Simulation summary

| compound | space group | method | calculated band gap by G0W0, before the exciton [eV] |
|---|---|---|---|
| tetragonal Hf3GeO8 | No. 121 | G₀W₀@r²SCAN, before the exciton | 6.92 |
| trigonal Ca4Ta2O9 | No. 165 | G₀W₀@r²SCAN, before the exciton | 7.04 |